Y2Pt4Zn3Ga (P-4m2) by r²SCAN (remark: metallic, and in good metals electrons carry most of the heat) -> K/μ 5.34, P-wave velocity VP 3.87 km s⁻¹, transverse acoustic velocity 1.50 km s⁻¹, average sound speed v_avg 1.70 km s⁻¹, Debye temperature TD 193 K, minimum lattice thermal conductivity κ_min 0.55 W/mK
K3Na(SeO3)2 (P-3m1) by r²SCAN -> K/μ 2.06, P-wave velocity VP 4.19 km s⁻¹, transverse acoustic velocity 2.28 km s⁻¹, average sound speed v_avg 2.54 km s⁻¹, Debye temperature TD 292 K, minimum lattice thermal conductivity κ_min 0.72 W/mK
Hf3GeO8 (P-43m) by r²SCAN -> EFG Vzz (Hf) -35.3 ×10²¹ V/m², ηQ(Hf) 0.00, magnitude of CQ(Hf) 2875 MHz, highest pure quadrupole resonance frequency of hafnium 616 MHz, EFG Vzz (Ge) 0.00 ×10²¹ V/m²
PtRhO4 (I41md) by r²SCAN -> N(EF) with SOC 0.37 per eV per atom, cohesive energy including spin-orbit coupling 4.43 eV per atom
MnHfTaO6 (P42nm) by r²SCAN+U -> mean local plus induced spin moment per Mn atom 4 μB
Ca6AgGa5 (Cmmm) by r²SCAN -> g(EF) 0.53 per eV per atom
HfTaSi2As2 (P4mm) by r²SCAN -> ρλ along the worst axis 66.7 ×10⁻¹⁶ Ω m²
Rb2KAsBr6 (Fm-3m) by r²SCAN+rVV10 -> E_hull 76 meV atom⁻¹, cohesive energy of the solid 2.80 eV per atom, density 3.51 g cm⁻³
Ca3Zn8Al3 (Immm) by r²SCAN -> g(EF) 0.36 per eV per atom
LaNiIrGa2 (P4/nmm) by r²SCAN -> E_f -0.7 eV per atom
Sc2TeO6 (P42/mnm) by r²SCAN shifted to the HSE06 gap -> ordinary-ray index of refraction at a wavelength of 589 nm 1.95, refractive index nc at 589 nm 2.05
La5Ni2 (C2/c) by r²SCAN -> mean atoms-in-molecules (AIM) basin volume for La 30.3 Å3, mean atoms-in-molecules (AIM) basin volume for Ni 26.4 Å3
La2IrPt3Al4 (P-4m2) by r²SCAN -> Pt 5d PDOS per atom integrated over occupied states 9.0, barycentre of the filled part of the Pt 5d band referenced to the Fermi energy -3.92 eV, Al 3p PDOS per atom integrated over occupied states 2.1, barycentre of the filled part of the Al 3p band referenced to the Fermi energy -3.34 eV
IrS2 (P-1) by HSE -> computed VBM–CBM gap 0.6 eV; vs measured: IrS2 (Pnma): optical gap = 0.9 eV (300 K, direct)
Hg2V3Cl8 (C2/m) by HSE -> magnitude of the largest V magnetic moment within atomic spheres 2.17 μB
MnNiPd2 (P4/mmm) by r²SCAN -> g(EF) 0.62 per eV per atom
Ba5Sb4 (Cmce) by r²SCAN+rVV10 -> second-order elastic constant C11 58.4 GPa, second-order elastic constant C12 15.0 GPa, second-order elastic constant C13 15.5 GPa, second-order elastic constant C22 61.5 GPa, second-order elastic constant C23 19.8 GPa, second-order elastic constant C33 60.9 GPa
AcMn2SnO6 (P1) by r²SCAN+U -> mh* (15° from b*) 5.4 m_0, hole effective mass mh* at 10° from [001] 6.7 m_0, hole effective mass at 17° from the a axis 9.9 m_0
AgAu4Zn4 (I4/m) by r²SCAN -> interband imaginary permittivity ε″ at 0.5 eV 134, interband imaginary permittivity ε″ at 0.75 eV 58, interband imaginary permittivity ε″ at 1 eV 29, interband imaginary permittivity ε″ at 1.25 eV 16, interband imaginary permittivity ε″ at 1.5 eV 11, interband imaginary permittivity ε″ at 2 eV 12
VRuBi (P4/nmm) by r²SCAN+rVV10 -> interband imaginary permittivity ε″ at 0.5 eV 31, interband imaginary permittivity ε″ at 0.75 eV 50, interband imaginary permittivity ε″ at 1 eV 42, interband imaginary permittivity ε″ at 1.25 eV 45, interband imaginary permittivity ε″ at 1.5 eV 39, interband imaginary permittivity ε″ at 2 eV 28
Na3BrCl2 (P-3m1) by r²SCAN -> energy separation between the two highest valence bands 0.00 eV
Y3MnS6 (Cmc21) by r²SCAN -> E_hull 83 meV atom⁻¹, cohesive energy of the solid 5.28 eV per atom, density 3.73 g cm⁻³
ZrHg (P4/mmm) by r²SCAN -> density 11.3 g cm⁻³
Ba3Ti2O6 (I4/mmm) by r²SCAN+U -> mean atoms-in-molecules (AIM) basin volume for Ba 23.3 Å3, mean atoms-in-molecules (AIM) basin volume for Ti 10.8 Å3, mean atoms-in-molecules (AIM) basin volume for O 13.8 Å3
MgZr2Ag (P4mm) by r²SCAN -> V/N 21 Å^3/atom
Mg2Zr2Ag (I4/mmm) by r²SCAN -> perceptual lightness L* 82, CIELAB a* 5, yellowness (b*) -3, CIE 1976 a,b chroma 6
Ag2PbF6 (P-1) by r²SCAN+rVV10 -> Ag 4d PDOS per atom integrated over occupied states 9.3, occupied Ag 4d band center relative to the valence band maximum -2.51 eV, Pb 6s PDOS per atom integrated over occupied states 1.9, occupied Pb 6s band center relative to the valence band maximum -4.85 eV, Pb 6p PDOS per atom integrated over occupied states 0.6, occupied Pb 6p band center relative to the valence band maximum -3.91 eV
Sc6AsP3S2 (C2/m) by r²SCAN -> interband imaginary permittivity ε″ at 3 eV 10, interband imaginary permittivity ε″ at 5 eV 8.5
Ta3VC2As2 (P3m1) by r²SCAN -> real part ε1 of the complex permittivity for 633 nm light 0.63, ε″(633 nm) 23
MgHfPdCu (F-43m) by r²SCAN -> dip position in the reflection spectrum 560 nm, reflectance at the dip minimum 35 %
Sc2IrAu (P4/mmm) by r²SCAN -> EFG Vzz (Sc) -0.34 ×10²¹ V/m², ηQ(Sc) 0.06, magnitude of CQ(Sc) 1.81 MHz, highest pure quadrupole resonance frequency of scandium 0.388 MHz
NaNpO3 (Cc) by r²SCAN+U -> magnetic moment 0.4 μ_B/atom